First-principles data

crystal & case & functional & remark & result \\
\hline
*CH3C(CH2)(CH3)N → *CH3C(CH3)N + *CH2 on the Si-terminated (110) facet of Mo3Si & - & rev-vdW-DF2 & not checked against measurements & reaction energy for separately adsorbed reactants and products 0.57 eV \\
surface step HI* + O* → OH* + I* over Si-terminated MoSi2(112) (tetragonal phase) & - & RPBE//rev-vdW-DF2 & not checked against measurements & reaction energy for separately adsorbed reactants and products -1.97 eV \\
amorphous SiO2 with 4.1 OH per nm² & reaction O-H* + Ta(NtBu)(NMe2)3 → O-Ta(NtBu)(NMe2)2* + HNMe2 (Ta(NtBu)(NMe2)3 = (tert-butylimido)tris(dimethylamido)tantalum), 1.45 nm² cell & optB88-vdW//r²SCAN+rVV10 & not checked against measurements; one patch of a glass that a learned potential made; the slab has a lower form & reaction energy to the adsorbed products, relative to the separated reactants -2.30 eV; reaction energy from the separated reactants to the separated products -1.52 eV; reaction energy from the separated reactants to the separated products, with the surface annealed -1.68 eV; desorption energy E_des of the gas-phase product 0.79 eV \\
(2×1) Si(100) with H on every dimer atom, one each & etch step (*Si)SiCl3 + Cl(g) → *Si• + SiCl4(g) (Cl• breaking the last Si-Si back bond; once the site has reacted with 2 HCl), in-plane supercell area: 1.18 nm2 & RPBE//r²SCAN+rVV10 & not checked against measurements; its electronic state is in doubt; without the halogen atom's spin-orbit coupling & ΔE_rxn (separated reactants → adsorbed products, before desorption) -2.84 eV \\
dissociation of adsorbed NO into adsorbed N and O on Mo(111) & - & optB88-vdW//rev-vdW-DF2 & not checked against measurements & reaction energy for separately adsorbed reactants and products -2.76 eV \\
Si0.5Ge0.5(100)-(2×1), with one H on each dimer atom & etch step (*Si)2(*SiH)GeH + F2(g) → (*Si)(*SiH)GeHF + *SiF (F2 breaking the Ge-Si back bond), at a site where one Ge atom starts bonded to H at 1.54, Si at 2.40, Si at 2.41, Si at 2.44 Å, 1.22 nm² cell & HSE06-D3(BJ)//r²SCAN+rVV10 & not checked against measurements; one random arrangement of the alloy & energy change from the separated reactants to the product -5.92 eV \\
hydrogen transfer from CH2CCHC(CH2)OH* to the Sc/Si-terminated ScSi(010) surface (c < a < b axis convention) to give CH2CCHC(CH2)O* and H* & - & r²SCAN+rVV10//rev-vdW-DF2 & not checked against measurements & reaction energy for separately adsorbed reactants and products -1.16 eV \\
O elimination from cyclo[CH(O)CH2CH2CHCHCH2CH2CH]* on Ru(0001) to give cod* + O* & cod: 1,5-cyclooctadiene & r²SCAN+rVV10//rev-vdW-DF2 & not checked against measurements & reaction energy for separately adsorbed reactants and products -1.11 eV \\
amorphous Ta2O5 with 4.7 OH per nm² & reaction O-H* + MoOCl4 → O-MoOCl3* + HCl, 1.27 nm² cell & r²SCAN+rVV10 & not checked against measurements; one patch of a glass that a learned potential made; other bonds change too; the slab has a lower form & reaction energy to the adsorbed products, relative to the separated reactants -1.84 eV; reaction energy from the separated reactants to the separated products -1.34 eV; desorption energy E_des of the gas-phase product 0.50 eV \\
amorphous Si3N4 with 4.3 NH2 and 4.3 NH per nm² & reaction Ru(tmm)(CO)3 → Ru(tmm)(CO)2* + CO (Ru(tmm)(CO)3 = tricarbonyl(trimethylenemethane)ruthenium) at a full inhibitor layer of HCOOH (bound by HCOOH + NH2* → CHO2* + NH3; 4.3 per nm²), less one molecule per cell,, 1.16 nm² cell & rev-vdW-DF2//r²SCAN+rVV10 & not checked against measurements; its edge-sharing tetrahedra may be unusually reactive; one patch of a glass that a learned potential made; the slab has a lower form & reaction energy to the adsorbed products, relative to the separated reactants 0.72 eV \\
clean TiN(100) surface & reaction MoCl5 → MoCl4* + Cl* at a full inhibitor layer of bis(dimethylamino)dimethylsilane (bound by SiMe2(NMe2)2 → SiC4H12N* + C2H6N*; 1.1 per nm²), 1.78 nm² periodic slab model & optB88-vdW//r²SCAN+rVV10 & not checked against measurements; other bonds change too & reaction energy to the adsorbed products, relative to the separated reactants -4.01 eV \\
reaction C6H6* → cyclo[CCHCHCHCHCH]* + H* on Al-terminated Al3Ti(110) & - & r²SCAN+rVV10//rev-vdW-DF2 & not checked against measurements & reaction energy for separately adsorbed reactants and products 0.44 eV \\
the reaction SiCl3* → SiCl2* + Cl* on Si-terminated NbSi2(10-12) & - & rev-vdW-DF2 & not checked against measurements & reaction energy for separately adsorbed reactants and products -0.39 eV \\
the reaction Ti(N(CH3)2)2Cl2* → Ti(N(CH3)2)Cl2* + N(CH3)2* on Si-terminated C54-TiSi2(111) precovered with 17.6 Si per nm² & 1.36 nm² cell & RPBE//rev-vdW-DF2 & this method puts whole depositions too far uphill; the surface itself rearranges; the layer rearranges into a lower form than its reference; the layer has a lower arrangement that the search missed; the search may have missed a lower arrangement of the layer & reaction energy for separately adsorbed reactants and products -0.82 eV \\
reaction OH* → H* + O* on Al-terminated RuAl(100) precovered with 20.5 O per nm² & periodic surface cell of 1.07 square nanometres & rev-vdW-DF2 & not checked against measurements; the surface itself rearranges; the layer rearranges into a higher form than its reference, and a lower one may exist; an adsorbed state may be short-lived; the layer has a lower arrangement that the search missed; may include a further rebuilding of the surface & reaction energy for separately adsorbed reactants and products 0.64 eV \\
loss of one H atom from adsorbed N(CH3)2 to the Rh(111) surface, leaving CH3NCH2* and H* & - & rev-vdW-DF2 & not checked against measurements & reaction energy for separately adsorbed reactants and products -0.31 eV \\
dissociation step cyclo[C(CH2CH3)(SiCl2)CHCHCHCH]_ads → CpEt_ads + SiCl2_ads on the NiSi2(111) slab terminated by Si & - & r²SCAN+rVV10//rev-vdW-DF2 & not checked against measurements & reaction energy for separately adsorbed reactants and products 0.29 eV \\
elementary step CH2NH2* → CH2NH* + H* on the Ru/Si-terminated (110) surface of RuSi in the CsCl structure type & - & rev-vdW-DF2 & not checked against measurements & reaction energy for separately adsorbed reactants and products 0.29 eV \\
pristine tetragonal SrTiO3(001) with TiO2 termination & etch step COF2(g) → COF (on 1 O and 1 Ti) + F (on 1 Ti) (COF2 breaking its C-F bond), in-plane supercell area: 1.21 nm2 & r²SCAN+rVV10 & not checked against measurements & energy change from the separated reactants to the product -2.99 eV \\
decomposition of chemisorbed or physisorbed HCN to surface-bound CH and N on Al/Ni-terminated NiAl(110) & - & optB88-vdW//rev-vdW-DF2 & not checked against measurements & reaction energy for separately adsorbed reactants and products -0.18 eV \\
reaction SiHI2(a) → SiHI(a) + I(a) on IrSi(011), Si termination, b < a < c axis convention & - & r²SCAN+rVV10//rev-vdW-DF2 & not checked against measurements & reaction energy for separately adsorbed reactants and products -0.51 eV \\
hydroxylated hexagonal La2O3(0001), with 10.0 OH per nm² & reaction aniline → NHPh* + H* (by N-H scission), 1.20 nm² cell & HSE06-D3(BJ)//r²SCAN+rVV10 & not checked against measurements; the product is barely a minimum; the slab has a lower form; the surface has many forms, and lower ones may exist & reaction energy to the adsorbed products, relative to the separated reactants -0.95 eV \\
formation of cyclo[CH2CH2CH2CH2CH]* and H* from cyclo[CH2CH2CH2CH2CH2]* on the Ni(111) facet & - & RPBE//rev-vdW-DF2 & not checked against measurements & reaction energy for separately adsorbed reactants and products 0.77 eV \\
bare W(110) surface & reaction [C4H10N]* + MoCl5 → Cl* + [C4H10N]MoCl4* at a full inhibitor layer of butylamine (bound by BuNH2 → C4H10N* + ½ H2; 6.1 per nm²), less one molecule per cell,, 1.48 nm² periodic slab model & rev-vdW-DF2//r²SCAN+rVV10 & not checked against measurements & reaction energy to the adsorbed products, relative to the separated reactants -2.65 eV; reaction energy from the separated reactants to the separated products 0.11 eV \\
the reaction Co(tmeda)Cl* → CoCl* + tmeda* on Co/Si-terminated CoSi(100) & tmeda: tetramethylethylenediamine & r²SCAN+rVV10//rev-vdW-DF2 & this method puts whole depositions too far uphill; the energy of spin polarization is rev-vdW-DF2's; the slab's lower magnetic state isn't used & reaction energy for separately adsorbed reactants and products 0.17 eV \\
reaction Mo(N(CH3)2)(NH)* → Mo(N(CH3)2)* + NH* on Mo/N-terminated β-Mo2N(001) & - & optB88-vdW//rev-vdW-DF2 & this method puts whole depositions too far uphill & reaction energy for separately adsorbed reactants and products 0.68 eV \\
the reaction CH3CNCH* + O* → CH2CNCH* + OH* on Ir(111) & - & RPBE//rev-vdW-DF2 & not checked against measurements & reaction energy for separately adsorbed reactants and products 0.31 eV \\
Ge(111) surface with H termination & reaction H(g) + H* → H2(g) (abstraction by a radical) at a surface Ge atom, 1.25 nm² simulation cell & RPBE//r²SCAN+rVV10 & not checked against measurements & reaction energy from separated reactants to separated products -1.63 eV; ΔE_rxn from the separated reactants to the adsorbed products, prior to desorption -1.62 eV; desorption energy E_des (gaseous product) -0.01 eV \\
the reaction Si3H8* → SiH3SiHSiH3* + H* on Ni/Si-terminated NiSi(010) (axes b < a < c) & - & RPBE//rev-vdW-DF2 & not checked against measurements; an adsorbate has partly split; the surface itself rearranges; a bond is so stretched that an adsorbate may be little more than its pieces & reaction energy for separately adsorbed reactants and products -0.67 eV \\
Cu2O(100) with 5.6 bridging OH/nm² (model of native copper oxide) & reaction HfCl4 → HfCl3* + Cl* at a full inhibitor layer of ethanol (bound by EtOH + OH* → C2H5O* + H2O; 5.6 per nm²), less one molecule per cell,, 1.43 nm² periodic slab model & HSE06-D3(BJ)//r²SCAN+rVV10 & not checked against measurements; a product has no bond to the surface, and might desorb & reaction energy to the adsorbed products, relative to the separated reactants -1.81 eV \\
amorphous TiO2 with 4.1 OH per nm² & reaction EtOH → OEt* + H* (by O-H scission; EtOH = ethanol), 1.46 nm² cell & r²SCAN+rVV10 & not checked against measurements; one patch of a glass that a learned potential made & reaction energy to the adsorbed products, relative to the separated reactants -0.66 eV \\
TaN(10-11) surface reaction Ta(NH3)Br4* → Ta(NH3)Br3* + Br* (ε phase, N-terminated slab) & - & rev-vdW-DF2 & this method puts whole depositions too far uphill & reaction energy for separately adsorbed reactants and products -1.27 eV \\